crystal  space group  theory  result
rhombohedral Sc$_8$CSe$_3$S$_4$  #166  r²SCAN  number of 3d electrons per scandium atom in filled states 1.9; occupied Sc 3d band center relative to the Fermi level -3.48 eV; number of 2p electrons per carbon atom in filled states 3.5; occupied C 2p band center relative to the Fermi level -2.92 eV; number of 4p electrons per selenium atom in filled states 4.7; occupied Se 4p band center relative to the Fermi level -5.04 eV
monoclinic Ag$_2$Zn$_3$F$_8$  #12  r²SCAN  number of 4d electrons per silver atom in filled states 9.9; mean energy of the filled silver 4d states measured from the valence band edge -0.83 eV; number of 3d electrons per zinc atom in filled states 10; mean energy of the filled zinc 3d states measured from the valence band edge -4.24 eV; number of 2p electrons per fluorine atom in filled states 5.8; mean energy of the filled fluorine 2p states measured from the valence band edge -3.94 eV